Relaxed structures from a DFT study of the reaction O-H* + Fe(iPr-amd)2 → O-Fe(iPr-amd)* + HiPr-amd (first ligand exchange; iPr-amd = N,N'-diisopropylacetamidinato) on hydroxylated monoclinic HfO2(-111), with 2.3 terminal OH and 2.3 bridging OH per nm²

They can include metastable forms and reference structures, such as a clean host or a free molecule. Learned potentials proposed many of the starting structures, and made any amorphous part.

A slab (C16FeH46Hf36N4O78), relaxed in r2SCAN+rVV10 with the first 45 atoms held:
181
Lattice="11.8704 0 0 -4.9449 11.0328 0 0 0 30" pbc="T T F"
H 5.751 0.775 6.004
H 0.148 4.439 6
H 6.411 8.122 6.001
O 6.536 0.742 6.556
O 0.933 4.409 6.553
O 7.196 8.091 6.554
H 7.313 2.317 6.789
H 1.708 5.995 6.787
H -3.897 9.674 6.787
O 7.827 3.063 7.194
O 2.221 6.74 7.193
O -3.384 10.418 7.194
O 10.59 0.437 7.717
O 4.985 4.115 7.717
O -0.62 7.793 7.717
O 4.18 0.523 7.891
O -1.425 4.201 7.891
O 4.84 7.878 7.891
O 1.743 1.992 8.309
Hf 9.5 2.307 8.263
O 8.008 5.67 8.308
Hf 3.895 5.984 8.263
O 2.403 9.348 8.307
Hf -1.71 9.662 8.263
Hf 6.26 0.164 8.485
O 8.253 0.694 8.528
Hf 3.756 2.563 8.468
Hf 0.655 3.841 8.484
O 2.648 4.372 8.528
Hf -1.849 6.241 8.467
Hf 6.92 7.519 8.484
O -2.957 8.05 8.527
Hf 4.416 9.918 8.467
Hf 0.508 0.409 8.787
Hf 6.774 4.087 8.787
Hf 1.168 7.764 8.787
O 5.817 2.115 9.188
O 0.213 5.793 9.187
O 6.478 9.47 9.187
O -0.555 2.245 9.378
O 5.71 5.923 9.378
O 0.105 9.6 9.378
O 8.502 3.201 9.729
O 2.897 6.879 9.728
O -2.708 10.556 9.728
O 3.701 2.76 10.435
O -1.906 6.444 10.431
O 4.361 10.131 10.437
O 6.612 0.153 10.803
O 1.011 3.822 10.785
O 7.273 7.507 10.783
O 0.203 0.296 10.939
O 6.471 3.973 10.939
O 0.866 7.663 10.945
Hf 5.493 1.975 11.3
Hf -0.11 5.656 11.292
Hf 6.147 9.337 11.298
Hf -0.27 2.276 11.534
Hf 6 5.955 11.536
O 4.224 0.412 11.619
O -1.383 4.093 11.606
O 4.884 7.77 11.612
Hf 0.386 9.646 11.606
O 9.622 1.683 11.675
Hf 8.511 3.495 11.75
O 4.023 5.357 11.671
Hf 2.904 7.172 11.738
O -1.583 9.033 11.686
Hf -2.687 10.842 11.758
Hf 8.363 0.122 11.996
Hf 2.762 3.796 11.982
Hf -2.847 7.467 11.974
O 1.769 1.782 12.349
O 8.039 5.472 12.344
O 2.438 9.156 12.34
O 7.235 1.95 12.524
O 1.63 5.631 12.492
O -3.973 9.303 12.508
O -1.046 6.687 12.84
O 4.556 2.992 12.854
O 5.207 10.358 12.859
O -0.289 2.543 13.56
O 5.995 6.218 13.56
O 0.39 9.913 13.649
O 8.803 3.536 13.918
O 3.183 7.194 13.893
O -2.379 10.848 13.952
O 2.415 3.679 14.061
O -3.17 7.329 14.067
O 3.083 11.008 14.109
Hf 1.448 1.667 14.467
Hf 7.735 5.36 14.502
Hf 2.142 9.026 14.458
O -0.011 5.067 14.728
O 6.268 8.744 14.742
Hf 7.592 1.93 14.807
Hf 4.489 3.228 14.819
Hf 1.983 5.604 14.785
Hf -1.109 6.887 14.803
Hf -3.605 9.27 14.77
Hf 5.158 10.552 14.833
O 5.613 1.374 14.859
O 0.251 0.081 14.997
Hf -1.263 3.474 15.024
O 6.505 3.779 14.967
Hf 5.007 7.142 15.013
O 0.911 7.442 15.041
Hf -0.633 10.876 15.245
O 9.662 1.583 15.378
O 3.226 1.694 15.441
O 4.046 5.263 15.388
O -1.536 8.886 15.457
O 3.932 8.978 15.532
O -2.342 5.347 15.578
O 0.414 2.701 16.091
O 6.664 6.374 16.09
O 1.17 9.927 16.169
H 0.929 3.451 16.484
H 7.197 7.133 16.466
O 1.678 5.026 16.726
O 7.981 8.58 16.683
H 0.858 9.175 16.695
O 7.385 1.544 16.816
H 5.197 2.482 17.072
H -3.043 8.48 17.124
H 10.206 0.244 17.175
H 8.229 1.555 17.282
H 3.71 3.52 17.252
H 2.439 5.079 17.31
H 6.295 9.796 17.389
N 4.254 0.295 17.63
H 2.554 1.588 17.608
C 4.35 2.76 17.712
H 4.056 9.098 17.786
C 5.619 10.507 17.874
Fe 6.436 0.098 17.969
H 0.946 7.151 17.967
C 3.525 1.52 18.106
C 4.431 9.801 18.534
H -2.974 10.22 18.522
C -0.817 10.222 18.468
H 11.177 0.037 18.585
H 4.816 3.239 18.572
H 2.344 8.013 18.634
H 7.223 3.702 18.719
H -2.222 8.644 18.822
N 0.325 9.693 18.765
N 3.309 10.692 18.764
C 1.4 7.526 18.888
C -2.132 9.719 18.995
H 5.598 8.193 19.373
H 1.61 6.661 19.522
C 3.267 1.557 19.617
C 0.486 8.514 19.601
C 8.17 0.599 19.7
N 6.983 1.193 19.665
C 4.89 8.951 19.724
C 7.387 3.645 19.797
H -0.482 8.029 19.771
H 2.395 0.974 19.907
H 3.073 2.588 19.922
H 8.465 3.606 19.97
H -2.196 9.854 20.077
H 4.133 1.195 20.177
H 5.604 2.586 20.178
H 4.046 8.437 20.186
H 10.238 0.604 20.31
H 7.012 4.568 20.25
C 6.664 2.422 20.374
H 5.393 9.535 20.495
C 9.268 0.913 20.687
H 1.993 9.484 20.795
H 9.312 1.977 20.904
C 1.052 8.954 20.949
H 0.363 9.632 21.455
H 9.089 0.391 21.631
H 1.226 8.088 21.591
C 6.762 2.347 21.903
H 6.296 1.427 22.263
H 7.786 2.375 22.273
H 6.231 3.193 22.346

A slab (C16FeH46Hf36N4O78, net moment 4 μB), relaxed in r2SCAN+rVV10 with the first 45 atoms held:
181
Lattice="11.8704 0 0 -4.9449 11.0328 0 0 0 30" pbc="T T F"
H 5.751 0.775 6.004
H 0.148 4.439 6
H 6.411 8.122 6.001
O 6.536 0.742 6.556
O 0.933 4.409 6.553
O 7.196 8.091 6.554
H 7.313 2.317 6.789
H 1.708 5.995 6.787
H -3.897 9.674 6.787
O 7.827 3.063 7.194
O 2.221 6.74 7.193
O -3.384 10.418 7.194
O 10.59 0.437 7.717
O 4.985 4.115 7.717
O -0.62 7.793 7.717
O 4.18 0.523 7.891
O -1.425 4.201 7.891
O 4.84 7.878 7.891
O 1.743 1.992 8.309
Hf 9.5 2.307 8.263
O 8.008 5.67 8.308
Hf 3.895 5.984 8.263
O 2.403 9.348 8.307
Hf -1.71 9.662 8.263
Hf 6.26 0.164 8.485
O 8.253 0.694 8.528
Hf 3.756 2.563 8.468
Hf 0.655 3.841 8.484
O 2.648 4.372 8.528
Hf -1.849 6.241 8.467
Hf 6.92 7.519 8.484
O -2.957 8.05 8.527
Hf 4.416 9.918 8.467
Hf 0.508 0.409 8.787
Hf 6.774 4.087 8.787
Hf 1.168 7.764 8.787
O 5.817 2.115 9.188
O 0.213 5.793 9.187
O 6.478 9.47 9.187
O -0.555 2.245 9.378
O 5.71 5.923 9.378
O 0.105 9.6 9.378
O 8.502 3.201 9.729
O 2.897 6.879 9.728
O -2.708 10.556 9.728
O 3.702 2.762 10.434
O -1.906 6.444 10.431
O 4.362 10.13 10.437
O 6.614 0.155 10.801
O 1.01 3.822 10.785
O 7.274 7.507 10.784
O 0.202 0.295 10.939
O 6.472 3.974 10.94
O 0.865 7.661 10.945
Hf 5.493 1.975 11.298
Hf -0.111 5.657 11.292
Hf 6.15 9.336 11.298
Hf -0.271 2.275 11.535
Hf 5.999 5.956 11.54
O 4.222 0.413 11.612
O -1.383 4.092 11.607
O 4.885 7.769 11.608
Hf 0.387 9.646 11.603
O 9.621 1.682 11.676
Hf 8.512 3.497 11.749
O 4.023 5.356 11.673
Hf 2.905 7.174 11.74
O -1.583 9.033 11.688
Hf -2.687 10.842 11.759
Hf 8.364 0.118 11.994
Hf 2.761 3.796 11.978
Hf -2.848 7.469 11.976
O 1.768 1.783 12.347
O 8.037 5.473 12.347
O 2.437 9.156 12.338
O 7.233 1.951 12.529
O 1.631 5.632 12.491
O -3.973 9.304 12.51
O -1.051 6.685 12.839
O 4.556 2.99 12.853
O 5.208 10.353 12.86
O -0.291 2.537 13.561
O 5.993 6.223 13.566
O 0.39 9.926 13.638
O 8.803 3.534 13.916
O 3.194 7.194 13.896
O -2.38 10.854 13.954
O 2.416 3.677 14.056
O -3.173 7.33 14.07
O 3.089 11.013 14.104
Hf 1.452 1.666 14.47
Hf 7.736 5.364 14.504
Hf 2.135 9.024 14.466
O -0.012 5.062 14.723
Hf 7.591 1.935 14.789
Hf 4.486 3.232 14.815
Hf 1.983 5.602 14.777
Hf -1.108 6.887 14.803
O 6.267 8.745 14.754
Hf -3.604 9.273 14.776
Hf 5.157 10.551 14.833
O 5.616 1.388 14.875
O 0.248 0.083 14.996
Hf -1.26 3.473 15.023
O 6.506 3.783 14.963
Hf 5.005 7.145 15.025
O 0.91 7.431 15.018
Hf -0.624 10.869 15.247
O 9.656 1.582 15.388
O 4.045 5.259 15.4
O -1.538 8.885 15.447
O 3.228 1.702 15.454
O -2.342 5.345 15.578
O 3.931 8.983 15.552
O 0.412 2.699 16.091
O 6.67 6.377 16.096
O 1.178 9.959 16.095
H 0.93 3.453 16.478
H 7.2 7.133 16.476
O 1.674 5.007 16.715
O 7.991 8.603 16.698
O 7.425 1.597 16.842
H 0.973 9.376 16.849
H 5.109 2.45 17.038
H -3.028 8.504 17.13
H 10.272 0.298 17.248
H 8.311 1.626 17.225
H 2.45 5.043 17.28
H 3.764 3.551 17.533
H 6.458 9.949 17.521
N 4.207 0.247 17.639
H 2.534 1.58 17.611
C 4.37 2.685 17.812
H 1.289 7.174 17.864
H 4.256 9.16 17.962
C 5.749 10.639 17.988
Fe 6.571 0.225 18.119
C 3.486 1.466 18.133
C -0.777 10.177 18.46
H 11.274 0.25 18.657
H 4.978 2.974 18.67
H 2.539 8.096 18.729
N 0.375 9.601 18.66
C 4.627 9.88 18.7
H -2.927 10.154 18.664
C 1.613 7.53 18.845
H -2.137 8.584 18.877
N 3.466 10.707 18.982
H 7.271 3.776 19.061
C -2.05 9.656 19.071
H 1.812 6.652 19.463
H 5.872 8.304 19.489
C 0.554 8.414 19.488
C 3.206 1.498 19.639
H -0.381 7.844 19.554
C 8.322 0.633 19.901
H 2.345 0.902 19.931
N 7.13 1.228 19.894
H 2.994 2.53 19.93
C 5.163 9.045 19.868
C 7.442 3.685 20.136
H 4.08 1.165 20.207
H -2.041 9.764 20.157
H 8.521 3.688 20.303
H 10.409 0.726 20.435
H 4.348 8.515 20.365
H 5.706 2.538 20.488
H 7.028 4.57 20.626
H 5.682 9.645 20.616
C 6.778 2.409 20.667
H 1.888 9.434 20.832
C 9.441 0.985 20.851
C 0.967 8.851 20.891
H 9.442 2.043 21.094
H 0.2 9.478 21.352
H 1.133 7.981 21.529
H 9.318 0.431 21.785
C 6.904 2.268 22.188
H 6.474 1.318 22.514
H 7.934 2.314 22.541
H 6.355 3.076 22.679

A slab (C16FeH46Hf36N4O78), relaxed in r2SCAN+rVV10 with the first 45 atoms held:
181
Lattice="11.8704 0 0 -4.9449 11.0328 0 0 0 30" pbc="T T F"
H 5.751 0.775 6.004
H 0.148 4.439 6
H 6.411 8.122 6.001
O 6.536 0.742 6.556
O 0.933 4.409 6.553
O 7.196 8.091 6.554
H 7.313 2.317 6.789
H 1.708 5.995 6.787
H -3.897 9.674 6.787
O 7.827 3.063 7.194
O 2.221 6.74 7.193
O -3.384 10.418 7.194
O 10.59 0.437 7.717
O 4.985 4.115 7.717
O -0.62 7.793 7.717
O 4.18 0.523 7.891
O -1.425 4.201 7.891
O 4.84 7.878 7.891
O 1.743 1.992 8.309
Hf 9.5 2.307 8.263
O 8.008 5.67 8.308
Hf 3.895 5.984 8.263
O 2.403 9.348 8.307
Hf -1.71 9.662 8.263
Hf 6.26 0.164 8.485
O 8.253 0.694 8.528
Hf 3.756 2.563 8.468
Hf 0.655 3.841 8.484
O 2.648 4.372 8.528
Hf -1.849 6.241 8.467
Hf 6.92 7.519 8.484
O -2.957 8.05 8.527
Hf 4.416 9.918 8.467
Hf 0.508 0.409 8.787
Hf 6.774 4.087 8.787
Hf 1.168 7.764 8.787
O 5.817 2.115 9.188
O 0.213 5.793 9.187
O 6.478 9.47 9.187
O -0.555 2.245 9.378
O 5.71 5.923 9.378
O 0.105 9.6 9.378
O 8.502 3.201 9.729
O 2.897 6.879 9.728
O -2.708 10.556 9.728
O 3.701 2.76 10.435
O -1.906 6.444 10.431
O 4.361 10.13 10.437
O 6.612 0.153 10.802
O 1.011 3.822 10.785
O 7.273 7.507 10.783
O 0.203 0.296 10.939
O 6.471 3.974 10.939
O 0.866 7.662 10.945
Hf 5.493 1.975 11.299
Hf -0.11 5.656 11.292
Hf 6.148 9.337 11.298
Hf -0.27 2.276 11.534
Hf 5.999 5.955 11.535
O 4.224 0.412 11.619
O -1.382 4.092 11.607
O 4.884 7.77 11.612
Hf 0.386 9.646 11.606
O 9.622 1.683 11.674
O 4.022 5.357 11.672
Hf 2.903 7.172 11.738
O -1.583 9.033 11.687
Hf 8.511 3.495 11.75
Hf -2.687 10.841 11.758
Hf 8.363 0.122 11.995
Hf 2.762 3.796 11.982
Hf -2.847 7.467 11.975
O 1.768 1.782 12.348
O 8.039 5.472 12.345
O 2.438 9.157 12.34
O 7.235 1.95 12.523
O 1.63 5.631 12.492
O -3.973 9.303 12.508
O -1.047 6.686 12.84
O 4.556 2.992 12.854
O 5.208 10.359 12.859
O -0.29 2.542 13.56
O 5.995 6.218 13.56
O 0.39 9.913 13.648
O 8.803 3.534 13.918
O 3.182 7.195 13.893
O -2.379 10.848 13.952
O 2.414 3.678 14.061
O -3.17 7.329 14.068
O 3.083 11.009 14.108
Hf 1.448 1.667 14.467
Hf 7.735 5.359 14.502
Hf 2.14 9.027 14.458
O -0.012 5.066 14.729
O 6.268 8.745 14.743
Hf 7.59 1.929 14.809
Hf 4.489 3.228 14.819
Hf 1.983 5.604 14.784
Hf -1.109 6.887 14.803
Hf -3.605 9.27 14.771
Hf 5.16 10.554 14.831
O 5.612 1.373 14.858
O 0.251 0.081 14.997
Hf -1.263 3.473 15.023
O 6.505 3.778 14.967
Hf 5.007 7.142 15.012
O 0.911 7.441 15.04
Hf -0.633 10.877 15.248
O 9.662 1.582 15.383
O 3.225 1.694 15.443
O 4.047 5.264 15.386
O -1.536 8.887 15.458
O 3.933 8.98 15.527
O -2.343 5.347 15.578
O 0.413 2.7 16.091
O 6.664 6.374 16.089
O 1.168 9.924 16.17
H 0.929 3.45 16.483
H 7.197 7.133 16.466
O 1.68 5.022 16.725
O 7.983 8.578 16.683
H 0.854 9.17 16.694
O 7.386 1.528 16.815
H 5.212 2.484 17.058
H -3.04 8.479 17.123
H 10.279 0.286 17.222
H 3.727 3.526 17.233
H 8.24 1.522 17.264
H 2.44 5.077 17.309
H 6.344 9.832 17.442
N 4.26 0.303 17.634
H 2.567 1.605 17.62
C 4.368 2.77 17.697
H 4.075 9.145 17.721
C 5.652 10.532 17.92
Fe 6.432 0.087 17.984
H 0.884 7.144 17.951
C 3.542 1.536 18.109
H 4.839 3.261 18.548
C 4.439 9.807 18.509
H -2.983 10.249 18.52
C -0.826 10.231 18.471
H 2.3 7.998 18.589
H 11.176 0.032 18.681
H -2.246 8.669 18.833
N 0.309 9.69 18.768
N 3.31 10.681 18.769
H 7.506 3.735 18.904
C 1.359 7.514 18.863
C -2.147 9.744 18.998
H 5.559 8.13 19.275
H 1.578 6.646 19.49
C 3.302 1.581 19.623
C 0.467 8.507 19.598
C 8.205 0.636 19.658
N 7.002 1.197 19.668
C 4.866 8.884 19.659
H -0.504 8.032 19.781
H 2.43 1.005 19.924
H 10.023 1.746 19.87
H 3.119 2.614 19.926
C 7.498 3.636 19.992
H 5.65 2.641 20.089
H 4.005 8.37 20.088
H -2.212 9.887 20.079
H 4.172 1.215 20.173
H 8.53 3.577 20.339
C 6.67 2.412 20.395
H 7.06 4.546 20.412
C 9.391 1.09 20.474
H 5.381 9.409 20.465
H 10.003 0.247 20.783
H 1.997 9.47 20.766
C 1.061 8.936 20.936
H 9.093 1.641 21.359
H 0.382 9.61 21.462
H 1.249 8.066 21.569
C 6.574 2.228 21.915
H 5.96 1.355 22.144
H 7.542 2.088 22.396
H 6.107 3.106 22.369

A slab (C16FeH46Hf36N4O78, net moment 4 μB), relaxed in r2SCAN+rVV10 with the first 45 atoms held:
181
Lattice="11.8704 0 0 -4.9449 11.0328 0 0 0 30" pbc="T T F"
H 5.751 0.775 6.004
H 0.148 4.439 6
H 6.411 8.122 6.001
O 6.536 0.742 6.556
O 0.933 4.409 6.553
O 7.196 8.091 6.554
H 7.313 2.317 6.789
H 1.708 5.995 6.787
H -3.897 9.674 6.787
O 7.827 3.063 7.194
O 2.221 6.74 7.193
O -3.384 10.418 7.194
O 10.59 0.437 7.717
O 4.985 4.115 7.717
O -0.62 7.793 7.717
O 4.18 0.523 7.891
O -1.425 4.201 7.891
O 4.84 7.878 7.891
O 1.743 1.992 8.309
Hf 9.5 2.307 8.263
O 8.008 5.67 8.308
Hf 3.895 5.984 8.263
O 2.403 9.348 8.307
Hf -1.71 9.662 8.263
Hf 6.26 0.164 8.485
O 8.253 0.694 8.528
Hf 3.756 2.563 8.468
Hf 0.655 3.841 8.484
O 2.648 4.372 8.528
Hf -1.849 6.241 8.467
Hf 6.92 7.519 8.484
O -2.957 8.05 8.527
Hf 4.416 9.918 8.467
Hf 0.508 0.409 8.787
Hf 6.774 4.087 8.787
Hf 1.168 7.764 8.787
O 5.817 2.115 9.188
O 0.213 5.793 9.187
O 6.478 9.47 9.187
O -0.555 2.245 9.378
O 5.71 5.923 9.378
O 0.105 9.6 9.378
O 8.502 3.201 9.729
O 2.897 6.879 9.728
O -2.708 10.556 9.728
O 3.701 2.762 10.434
O -1.907 6.444 10.432
O 4.362 10.13 10.437
O 6.613 0.155 10.8
O 1.01 3.822 10.785
O 7.274 7.507 10.784
O 0.202 0.295 10.939
O 6.472 3.974 10.939
O 0.865 7.661 10.945
Hf 5.492 1.975 11.298
Hf -0.111 5.657 11.292
Hf 6.15 9.336 11.297
Hf -0.271 2.275 11.535
Hf 5.999 5.955 11.54
O 4.222 0.413 11.612
O -1.383 4.092 11.608
O 4.885 7.769 11.609
Hf 0.386 9.646 11.603
O 9.621 1.682 11.675
Hf 8.512 3.496 11.749
O 4.023 5.357 11.673
Hf 2.904 7.174 11.74
O -1.583 9.033 11.688
Hf -2.687 10.842 11.759
Hf 8.363 0.118 11.992
Hf 2.761 3.796 11.978
Hf -2.848 7.469 11.977
O 1.768 1.783 12.347
O 8.037 5.472 12.348
O 2.437 9.156 12.337
O 7.233 1.951 12.527
O 1.631 5.632 12.492
O -3.973 9.304 12.51
O -1.051 6.685 12.839
O 4.556 2.991 12.853
O 5.208 10.354 12.859
O -0.292 2.534 13.561
O 5.993 6.223 13.566
O 0.39 9.925 13.637
O 8.803 3.531 13.917
O 3.193 7.194 13.896
O -2.38 10.853 13.954
O 2.415 3.676 14.056
O -3.174 7.33 14.071
O 3.089 11.014 14.102
Hf 1.452 1.665 14.47
Hf 7.735 5.363 14.505
Hf 2.134 9.024 14.466
O -0.013 5.06 14.723
Hf 7.589 1.933 14.79
Hf 4.486 3.232 14.815
Hf 1.983 5.601 14.777
Hf -1.108 6.887 14.803
O 6.267 8.746 14.753
Hf -3.603 9.273 14.778
Hf 5.157 10.553 14.829
O 5.615 1.388 14.872
O 0.248 0.083 14.997
Hf -1.26 3.472 15.023
O 6.506 3.782 14.965
Hf 5.005 7.145 15.025
O 0.91 7.429 15.017
Hf -0.624 10.869 15.249
O 9.657 1.578 15.394
O 4.045 5.26 15.399
O -1.538 8.884 15.448
O 3.227 1.702 15.454
O 3.932 8.986 15.55
O -2.342 5.344 15.578
O 0.411 2.698 16.091
O 6.671 6.378 16.095
O 1.177 9.958 16.091
H 0.93 3.452 16.478
H 7.2 7.134 16.476
O 1.674 5.004 16.714
O 7.989 8.606 16.7
O 7.432 1.588 16.842
H 0.979 9.386 16.855
H 5.125 2.443 17.019
H -3.032 8.509 17.137
H 8.328 1.603 17.202
H 10.388 0.405 17.331
H 2.446 5.044 17.283
H 3.781 3.556 17.497
N 4.212 0.254 17.634
H 2.544 1.593 17.622
H 6.517 10.019 17.572
C 4.388 2.693 17.788
H 1.272 7.176 17.854
H 4.298 9.244 17.896
Fe 6.58 0.229 18.143
C 3.504 1.479 18.131
C 5.812 10.701 18.055
C -0.772 10.187 18.46
H 4.998 2.999 18.639
H 2.536 8.11 18.684
N 0.38 9.611 18.659
C 4.654 9.92 18.682
H -2.921 10.172 18.676
H 11.326 0.246 18.788
C 1.615 7.54 18.825
H -2.135 8.598 18.884
N 3.48 10.721 18.992
C -2.044 9.67 19.077
H 7.538 3.826 19.175
H 1.833 6.667 19.445
H 5.875 8.301 19.424
C 0.566 8.424 19.485
C 3.247 1.518 19.641
H -0.369 7.856 19.564
C 8.366 0.715 19.838
C 5.143 9.013 19.817
H 2.392 0.921 19.949
N 7.149 1.257 19.892
H 10.112 1.946 19.922
H 3.037 2.55 19.931
H 4.131 1.189 20.196
H 4.311 8.451 20.244
H -2.027 9.778 20.163
C 7.55 3.711 20.262
H 5.749 2.628 20.392
C 9.572 1.253 20.572
H 8.589 3.703 20.594
H 5.626 9.564 20.625
C 6.793 2.439 20.661
H 7.07 4.59 20.701
H 10.259 0.455 20.837
H 1.916 9.45 20.81
C 0.999 8.862 20.882
H 0.235 9.484 21.354
H 9.297 1.791 21.472
H 1.178 7.992 21.517
C 6.764 2.213 22.176
H 6.183 1.318 22.406
H 7.755 2.088 22.612
H 6.293 3.065 22.674

A slab (C16FeH46Hf36N4O78, net moment 2 μB), relaxed in r2SCAN+rVV10 with the first 45 atoms held:
181
Lattice="11.8704 0 0 -4.9449 11.0328 0 0 0 30" pbc="T T F"
H 5.751 0.775 6.004
H 0.148 4.439 6
H 6.411 8.122 6.001
O 6.536 0.742 6.556
O 0.933 4.409 6.553
O 7.196 8.091 6.554
H 7.313 2.317 6.789
H 1.708 5.995 6.787
H -3.897 9.674 6.787
O 7.827 3.063 7.194
O 2.221 6.74 7.193
O -3.384 10.418 7.194
O 10.59 0.437 7.717
O 4.985 4.115 7.717
O -0.62 7.793 7.717
O 4.18 0.523 7.891
O -1.425 4.201 7.891
O 4.84 7.878 7.891
O 1.743 1.992 8.309
Hf 9.5 2.307 8.263
O 8.008 5.67 8.308
Hf 3.895 5.984 8.263
O 2.403 9.348 8.307
Hf -1.71 9.662 8.263
Hf 6.26 0.164 8.485
O 8.253 0.694 8.528
Hf 3.756 2.563 8.468
Hf 0.655 3.841 8.484
O 2.648 4.372 8.528
Hf -1.849 6.241 8.467
Hf 6.92 7.519 8.484
O -2.957 8.05 8.527
Hf 4.416 9.918 8.467
Hf 0.508 0.409 8.787
Hf 6.774 4.087 8.787
Hf 1.168 7.764 8.787
O 5.817 2.115 9.188
O 0.213 5.793 9.187
O 6.478 9.47 9.187
O -0.555 2.245 9.378
O 5.71 5.923 9.378
O 0.105 9.6 9.378
O 8.502 3.201 9.729
O 2.897 6.879 9.728
O -2.708 10.556 9.728
O 3.7 2.773 10.432
O -1.906 6.454 10.44
O 4.364 10.122 10.433
O 6.614 0.147 10.783
O 1.007 3.83 10.786
O 7.281 7.504 10.795
O 0.205 0.297 10.941
O 6.472 3.983 10.94
O 0.863 7.654 10.939
Hf 5.49 1.977 11.293
Hf -0.119 5.66 11.301
Hf 6.157 9.33 11.294
Hf -0.267 2.28 11.544
Hf 0.39 9.633 11.542
O 4.22 0.414 11.602
O -1.383 4.091 11.609
Hf 6 5.961 11.556
O 4.886 7.767 11.605
O 9.629 1.678 11.681
O 4.027 5.36 11.688
O -1.586 9.037 11.688
Hf 8.51 3.495 11.751
Hf 2.91 7.17 11.751
Hf -2.7 10.85 11.753
Hf 8.361 0.118 11.978
Hf 2.754 3.798 11.981
Hf -2.844 7.472 12.01
O 1.771 1.797 12.348
O 2.434 9.146 12.345
O 8.031 5.472 12.365
O 7.233 1.951 12.493
O 1.631 5.631 12.506
O -3.977 9.303 12.521
O 4.547 3.001 12.84
O 5.211 10.337 12.85
O -1.059 6.671 12.868
O -0.273 2.555 13.571
O 6 6.264 13.599
O 0.396 9.924 13.563
O 8.807 3.51 13.909
O 3.216 7.197 13.923
O -2.404 10.895 13.922
O 2.425 3.66 14.076
O -3.183 7.337 14.12
O 3.09 11.03 14.066
Hf 1.475 1.692 14.505
Hf 7.746 5.35 14.509
Hf 2.129 9.039 14.486
O 5.599 1.397 14.745
Hf 7.591 1.927 14.795
Hf 4.497 3.214 14.801
O 0.001 5.069 14.774
Hf 1.996 5.603 14.801
Hf -1.103 6.88 14.848
Hf -3.611 9.304 14.812
Hf 5.155 10.583 14.805
O 6.279 8.763 14.865
O 0.234 0.118 14.954
Hf -1.258 3.464 15.04
O 6.508 3.767 14.976
O 0.919 7.45 15.001
Hf -0.594 10.83 15.037
Hf 5.005 7.151 15.073
O -1.499 8.923 15.329
O 9.666 1.569 15.414
O 4.066 5.235 15.389
O 3.908 9.04 15.524
O 3.266 1.674 15.573
O -2.353 5.298 15.56
O 0.422 2.71 16.101
O 6.674 6.314 16.117
O 1.109 10.079 16.078
H 0.941 3.454 16.505
H 1.619 10.842 16.469
O 7.311 1.331 16.728
O 1.732 5.01 16.735
H 7.113 6.798 16.835
O -3.651 9.022 16.829
H -2.692 9.052 17.075
H -1.714 7.028 17.219
H 8.105 1.288 17.269
H 2.529 4.951 17.27
H 5.406 8.479 17.255
H -0.053 6.369 17.563
H 3.229 7.389 17.604
H 0.111 8.765 17.74
H 4.258 0.989 17.95
H 4.566 6.232 17.906
C -0.914 6.916 17.962
H 3.582 9.852 18.034
H 2.664 2.316 18.059
H 0.587 1.026 18.201
C 4.076 7.146 18.257
C 5.074 8.308 18.289
C -0.526 8.289 18.497
H 0.303 10.678 18.525
C 4.359 0.236 18.735
H -1.378 6.301 18.74
N -1.75 9.055 18.676
C 4.416 9.626 18.704
H 5.147 10.438 18.652
Fe -3.766 8.736 18.829
C -1.813 10.391 18.838
C 2.109 2.27 18.996
H 1.455 3.146 19.033
N 6.31 7.988 18.971
C 1.246 1.011 19.084
N -3.052 10.749 19.087
H 3.654 6.931 19.239
H 1.2 7.546 19.576
H 4.525 0.781 19.665
H 4.026 9.588 19.723
H 2.808 2.339 19.833
C 0.297 8.13 19.776
H -0.339 1.942 20.249
H 0.599 9.099 20.181
C 0.345 1.093 20.318
C 6.476 7.954 20.305
H 11.632 0.175 20.419
H -0.283 7.611 20.541
N 7.768 8.022 20.585
H 4.416 7.746 20.91
H 0.95 1.21 21.222
C 5.395 7.907 21.348
H -2.065 6.53 21.448
H -1.81 9.138 21.381
C -3.559 8.01 21.931
H 5.369 8.841 21.915
H -3.128 10.129 21.989
H 8.306 5.844 22.074
H 5.591 7.101 22.056
C -2.607 9.182 22.124
C -2.863 6.673 22.18
H 7.497 8.112 22.659
H -2.166 9.155 23.123
H -2.429 6.637 23.182
